DFT results

monoclinic hafnium oxide (space group P2_1/c, monoclinic), lanthanum–carbon complex (La_Hf–C_O), O site with 3 Hf ligands, mean bond length 2.08 Å, net spin moment 2 μB when the charge is +1 and 1 μB when it is 0, metastable geometry at charge 0 by r2SCAN meta-GGA (remark: it has rearranged away from the named sites; one charge is never the lowest (negative U); the host also self-traps holes; such values missed their lab check) → emission width at 0 K (hole capture at charge 0) 0.51 eV
aluminum nitride, aluminum-site tantalum (Ta_Al), spin magnetic moments of 0 and 1 μB in charge states +2 and +1, respectively by HSE06 hybrid DFT (remark: such values missed their lab check) → emission width at 0 K (electron capture at charge +2) 0.47 eV, emission width at 0 K (hole capture at charge +1) 0.50 eV
silicon, sodium–zinc complex (Na_i–Zn_Si), spin magnetic moments of 1 and 0 μB in charge states 0 and -1, respectively by DD-r2SCAN (remark: such values missed their lab check) → emission width at 0 K (electron capture at charge 0) 0.17 eV, emission width at 0 K (hole capture at charge -1) 0.05 eV
4H-silicon carbide, phosphorus–phosphorus complex (P_Si–P_C), at the h site of C and the k site of Si, spin moment 1 μB in charge state +1 and 0 μB in charge state 0 by DD-r2SCAN (remark: one charge is never the lowest (negative U); such values missed their lab check) → emission width at 0 K (hole capture at charge 0) 0.53 eV